Computed values

Q: What does r2SCAN give for CoNi2Cu3Al6 (Pm)?
A: The heat of formation is -0.45 eV atom⁻¹.